{"compound": "monoclinic HfO2", "space_group": "P21/c", "system": "Al on Hf's site next to N on O's site, charge +1, spin 1/2, on the O site with 3 Hf at a mean 2.08 Å, about C1 symmetry, nucleus: N with 1 O at 1.37 Å, 1 Al at 1.88 Å and 1 Hf at 2.14 Å, part of the defect and with the most spin", "method": "PBEsol on HSE06 geometries", "remark": "this charge is never the stable one", "isotropic hyperfine parameter A_iso of ¹⁴N [MHz]": 21.6, "dipolar hyperfine coupling T of ¹⁴N (A∥ = A_iso + 2T) [MHz]": 36.7, "¹⁴N quadrupole coupling constant e²qQ/h [MHz]": -5.58, "integrated spin magnetization in the atom's Voronoi volume [electrons]": 0.683}
{"compound": "bare Ru(0001)", "system": "reaction HfCp(NMe2)3 → C11H22HfN3* + H* (by C-H scission; HfCp(NMe2)3 = (cyclopentadienyl)tris(dimethylamido)hafnium) at a full inhibitor layer of N,N-dimethylaniline (bound by PhNMe2 → C8H10N* + ½ H2; 1.9 per nm²), 1.57 nm² cell, gas at 10 Pa", "method": "transition-state theory on optB88-vdW//r2SCAN+rVV10", "remark": "not checked against measurements; with estimated vibrations", "Arrhenius parameter Ea for the rate constant from the adsorbed state at 250 °C [eV]": 1.29, "base-10 logarithm of the unimolecular rate constant from the adsorbed state in s⁻¹ at 250 °C": -4.0, "log10 of the reactive sticking coefficient at 250 °C": -15.1}
{"compound": "Rh(EtCp) adsorbed on Rh(211)", "method": "rev-vdW-DF2", "nearest-neighbor distance from adsorbate Rh to surface Rh [Å]": 2.54, "nearest surface Rh distance from adsorbate C [Å]": 2.17, "length of the longest C-C bond within the adsorbed species [Å]": 1.53, "Rh–C bond distance in the adsorbate [Å]": 2.09}
{"compound": "interstitial H near the interfaces of the Hf0.5Zr0.5O2/SiO2 stack on Si(001)", "system": "2.8 Å into the amorphous SiO2 from interface 3, the second interface of SiO2 with Hf0.5Zr0.5O2, bonded to 1 O at charge +1, bonded to 1 Si at charge -1, Fermi level at the VBM of Si, against H2 molecules", "method": "HISS", "remark": "one site in one model; not checked against measurements", "formation energy, charge state +1 [eV]": -0.30}
{"compound": "β-Si3N4(0001) with mixed OH/NH termination (6.0 and 6.0 groups per nm², respectively)", "system": "reaction O-H* + RuCp2 → O-Ru(C5H5)* + CpH (RuCp2 = bis(cyclopentadienyl)ruthenium), 1.50 nm² periodic slab model", "method": "optB88-vdW//r2SCAN+rVV10", "remark": "not checked against measurements; the slab has a lower form", "reaction energy with the products still adsorbed, referenced to the separated reactants [eV]": 0.26, "reaction energy from the separated reactants to the separated products [eV]": 1.77, "energy of desorption of the volatile product [eV]": 1.51}
{"compound": "the gas-phase dissociative ionization e⁻ + Si(OMe)3(OAc) → Si(OMe)3 + OAc⁺ (rearranged) + 2 e⁻", "method": "r2SCAN-D4//ωB97X-D3(BJ)", "remark": "not checked against measurements", "thermodynamic threshold (T = 0 K) [eV]": 12.93}
{"compound": "amorphous Al2O3 on an amorphous SiO2 substrate", "system": "Si atom (bonded to 1 H at 1.47 Å and 3 O at 1.59 to 1.69 Å; bonded to the added H; 0.1 Å into the amorphous Al2O3 from the interface) at an O vacancy with added H (charge +1; 0.3 Å into the amorphous Al2O3 from the interface) in a stack", "method": "r2SCAN ΔSCF on HSE06 geometries", "remark": "atoms' shifts narrowly missed their lab check; one small model of the interface; includes a wider rearrangement of the stack; the frozen core made Si's shifts 12% too large in test molecules", "Si 2p core-level shift (CLS) referenced to the same atom in the defect-free cell [eV]": 0.61}
{"compound": "ZrN", "space_group": "Fm-3m", "system": "free-standing 0.46 nm thick (100) film, 2 atomic layers, 300 K, current along [011]", "method": "RPBE on rescaled r2SCAN geometries", "remark": "not checked against measurements", "width-normalized ballistic conductance [G₀/nm]": 7.75, "Sharvin conductance per unit area [×10¹⁵ S/m²]": 1.30, "ballistic conductance per area normalized to the bulk value": 1.17, "relative conductivity σ/σ_bulk (constant-τ approximation, same τ for both)": 0.940}
{"compound": "bare Mo(110)", "system": "Cl atom (bonded to 3 Mo of the surface; one of 3 alike) of reacted PCl3 (split into P (on Mo) and 3 × Cl (on Mo)), coverage 0.89 per nm²", "method": "r2SCAN+rVV10", "remark": "other products may be lower", "min. Cl-Mo bond length (to surface) [Å]": 2.46, "maximum Cl–Mo bond distance to the substrate [Å]": 2.62, "height relative to the topmost heavy atom of the surface before adsorption [Å]": 2.0}
{"compound": "gas-phase reaction Zr(NMe2)3(OEt) → Zr(NMe2)2(OEt) + NMe2", "method": "ωB97M(2)//PBE0-D3(BJ)", "remark": "not checked against measurements", "BDE_298 [kJ mol⁻¹]": 368.3}
{"compound": "B(NMe2)3 adsorbed on α-cristobalite SiO2(101) with 4.9 single silanols per nm²", "system": "coverage 0.61 per nm², intact", "method": "RPBE-D3//r2SCAN+rVV10", "remark": "the same calculation in r2SCAN+rVV10 missed its lab check", "ΔE_ads (negative means binding) [eV]": -0.71}
{"compound": "loss of one I atom from adsorbed NbI3 to the surface, forming NbI2* and I*, on Si-terminated NbSi2(10-12)", "method": "optB88-vdW//rev-vdW-DF2", "remark": "this method puts whole depositions too far uphill; the surface itself rearranges", "ΔE of reaction with adsorbates at infinite separation [eV]": -0.19}
{"compound": "threefold-coordinated N with a dangling bond (bonded to three Ga) near SiO2/GaN interfaces on polar GaN faces", "system": "0.9 Å into the GaN from interface 2, the N face, (000-1), of GaN against SiO2, total charge +1, reaction: N-H + H on an anion → bare N + H2", "method": "HISS", "remark": "one path at one site in one model; more than one step, with one saddle converged; the reactants have a lower arrangement; a lower spin state wasn't relaxed; not checked against measurements", "Ea (forward) [eV]": 5.91}
{"compound": "Al(111) with 3.6×10¹⁴ H/cm² on its terrace", "system": "etch step *AlH + *H → AlH2(g) (the Al is an adatom, and takes H from the terrace), in-plane supercell area: 1.10 nm2", "method": "transition-state theory on r2SCAN+rVV10", "remark": "not checked against measurements; the products lie above the transition state", "log10(k [s⁻¹]) from the initial minimum at 25 °C": 11.7}
{"compound": "Al3Ir", "space_group": "P63/mmc", "system": "point defect Ir_Al, crystallographic Al site with multiplicity 2 and Wyckoff letter b", "method": "DFT (r2SCAN)", "remark": "the lattice has imaginary phonons in one or more functionals", "defect relaxation volume (192-site supercell) [Å³]": 5.2, "nearest defect atom–Al distance [Å]": 2.54, "Bader net charge of the iridium atom forming the defect [e]": -3.47}
{"compound": "amorphous InZnO_x (In/Zn = 1/5)", "system": "O atom (bonded to 2 In and 1 Zn; to 3 In and 1 Zn without the defect; 2.91 Å from the defect) at an O vacancy (charge +2; the missing O was bonded to 3 In and 2 Zn; nearest metals In at 2.5 Å, In at 2.5 Å, Zn at 2.5 Å, In at 2.6 Å and Zn at 2.7 Å)", "method": "DFT (r2SCAN)", "remark": "such values missed their lab check; a learned potential made the glass; the sign means little, as η is near 1", "¹⁷O QCC (C_Q) [MHz]": -4.74, "η (EFG)": 0.90}